Calculated properties

Crystal	System	Method	Remark	Mass-weighted displacement ΔQ between the charge states (+2/+1) [amu^½ Å]
Zn on Hf's site near the interface of amorphous HfO2 on amorphous InGaZn4O7	1.0 Å into the amorphous HfO2 from interface 2, at a site bonded to 7 O	HSE	one site in one model; a metastable level; includes a wider rearrangement of the stack; involves a charge at which the stack's own anions bond to each other; not converged with the cell's size; this method missed its lab check; includes rebonding	29.9